| Crystal | Symmetry | Case | Functional | Result |
|---|---|---|---|---|
| NbTaN2 | P3m1 | point defect Sn(Nb) (site 1 of 4), 25% Sn substitution | DFT-r2SCAN | unit cell dimension a 2.986 Å; c 23.51 Å; ⟨d⟩ from the doped site to its 6 NNs 2.722 Å; relative change in mean atomic volume 6.812 % |
| δ′-Ti2N | I41/amd | V substituting for Ti, 5% V | DFT-r2SCAN | unit cell dimension a 4.121 Å; c 8.814 Å; ⟨d⟩ from the doped site to its 3 NNs 2.014 Å; relative change in mean atomic volume -0.806 % |
| MoTi2Ge2Si4 | C222 | - | DFT-r2SCAN | unit cell dimension a 4.754 Å; lattice parameter b 8.268 Å; c 6.546 Å; density ρ 5.800 g cm⁻³; mean nearest-neighbor separation 2.546 Å; minimum nearest-neighbour distance 2.502 Å |
| Co8WNbTa2 | P3m1 | - | DFT-r2SCAN | unit cell dimension a 4.763 Å; c 7.792 Å |